Crystal & Space group & System & Method & Mean distance to the nearest neighbour [Å] & Shortest distance from Se to its first shell of neighbours [Å] & Longest distance from Se to its first shell of neighbours [Å] \\
\hline
Cd$_5$Hg$_2$S$_6$Se & Imm2, orthorhombic & +2% [100] uniaxial strain, lateral dimensions fixed & HSE06 & 2.578 & 2.655 & 2.670 \\